{"compound": "ZrPtNi3Pd", "space_group": "Cm", "system": "Cm order with 33% unlike pairs", "method": "PET-OMat-S (machine-learned potential)", "formation energy [eV per atom]": -0.46}
{"compound": "Ni4PdCoPt2Si4", "space_group": "Amm2", "system": "-0.5% isotropic strain within the (001) plane", "method": "r2SCAN", "computed band gap [eV]": 0.00}